Simulation summary

Crystal, Space group, Functional, Result
eta-Co3W3C, -, r2SCAN meta-GGA, mean Bader basin volume (W) 14.0 Å³; mean Bader basin volume (Co) 10.9 Å³; mean Bader basin volume (C) 9.4 Å³
Y(HCO2)3, "R3m, rhombohedral", r2SCAN meta-GGA, hole mass (in the ab plane) 34 m_e; hole mass (along c) 0.71 m_e